Formula & Symmetry & System & experimental value & Method & Remark & Formation energy [eV per atom] \\
\hline
monoclinic magnesium metasilicate & C2/m, No. 12 & - & MgSiO3 (enstatite, Pbca): formation enthalpy = -1545.6 kJ/mol, or -3.2038 eV/atom (298 K, assessed for consistency with phase equilibria) & MACE-MPA-0+D3(BJ) (machine-learned potential) & - & -2.84 \\
trigonal ordered Mg$_{2}$Ge$_{0.5}$Sn$_{0.5}$O$_{4}$ & P3m1, No. 156 & - & - & GGA-PBE & - & -2.19 \\
rhombohedral GeBi$_{2}$As$_{2}$I$_{2}$ & R-3m, No. 166 & - & - & rev-vdW-DF2 & - & -0.26 \\
RuBiFe2O6 & R3 & - & - & rSCAN & doubtful: it includes the strain energy of another functional's geometry & -1.33 \\
hexagonal FeCo$_{2}$Ni & P-6m2, No. 187 & - & - & LAK & doubtful: it includes the strain energy of another functional's geometry & 0.09 \\
cubic PTO & - & initialized in Pm-3m symmetry & PbTiO3 (macedonite, P4mm): formation enthalpy = -1198.7 kJ/mol (298.15 K) & GGA-PBEsol & - & -2.39 \\
monoclinic CdMn$_{5}$Se$_{6}$ & C2/m, No. 12 & - & - & LAK & not the ground state; doubtful: it includes the strain energy of another functional's geometry & -0.78 \\
laitakarite (Bi$_{4}$Se$_{3}$) & R-3m, No. 166 & - & - & rev-vdW-DF2 & - & -0.28 \\